Simulation summary

Calculations on V_O-V_O in monoclinic HfO2 (4-fold Hf-coordinated O site (mean distance 2.20 Å) and 3-fold Hf-coordinated O site (mean distance 2.08 Å), total magnetic moment 1 μB for q = +1 and 0 μB for q = 0) with HSE06 (remark: such values missed their lab check) yield a lattice relaxation energy in charge state +1, starting from the relaxed structure of charge state 0 of 0.79 eV, a HR factor, q = +1, starting at the q = 0 geometry of 26, an effective phonon energy at charge +1, +1/0 configuration coordinate of 22 meV, a lattice relaxation energy in charge state 0, starting from the relaxed structure of charge state +1 of 0.76 eV, a HR factor, q = 0, starting at the q = +1 geometry of 26 and an effective phonon energy at charge 0, +1/0 configuration coordinate of 21 meV.
With PBEsol, we obtain for the band of the antisymmetric Si-O stretch of O bonded to two Si (one mode per cell) at the reacting site after the step O-SiMe3* + SiH2(NEt2)2 → O-SiH2(NEt2)* + SiMe3(NEt2) (earlier: SiMe3(NMe2) binds at O-H and loses NMe2 as HNMe2) on hydroxylated α-cristobalite SiO2(101) (single silanols, 4.9 OH/nm²) (lateral cell size 1.6 nm²) (remark: the product may have lower forms) a ⟨d⟩ of the stretching bonds of 1.627 Å.
Calculations on the reaction Si-Si + HCl → Si-Cl + H-Si of one molecule with one Si-Si bond in amorphous SiO_x network with stoichiometry x = 1.5 (represented by Si44O66) (for one 2.37 Å bond taken as typical, between an attacked Si with 3 O and 1 Si nearest neighbours and a leaving Si with 2 O and 2 Si at 99°, 109° and 117° to the bond) with PBE0-D3(BJ) on r2SCAN+rVV10 geometries (remark: the glass is a bond-switching model) yield a calculated band gap E_g at Γ of the pristine host (no molecule present) of 5.01 eV, a calculated Γ-point electronic gap of the cell in the initial state (molecule in place, not yet reacted) of 5.04 eV, a calculated E_g (Γ point, TS) of 4.85 eV and a calculated zone-center band gap of the reacted supercell of 4.99 eV.
Calculations on Cl on O's site in amorphous In-Ga oxide (In:Ga = 1:2) (at an O site originally bonded to Ga at 1.79 Å, Ga at 1.83 Å) with r²SCAN (remark: a learned potential made the glass; not checked against measurements; one site in one model) yield a Fermi level, counted upwards from the conduction band minimum, at which the ion takes two electrons and parts into a neutral O vacancy and a distant ion (charge +1) of 0.00 eV.